DFT results

compound & symmetry & functional & birefringence at 589 nm \\
\hline
Li2Sr5Ca10Si4S18 & R-3m & an independent-particle absorption spectrum (r²SCAN+rVV10, shifted to HSE06's gap) & 0.038 \\